Calculated properties

monoclinic ordered BaI1.75Cl0.25 in #6
functional: GGA-PBEsol
remark: doubtful: it includes the strain energy of another functional's geometry
enthalpy of mixing ΔH_mix from the Pnma end members BaCl2 and BaI2: -1.925 meV/atom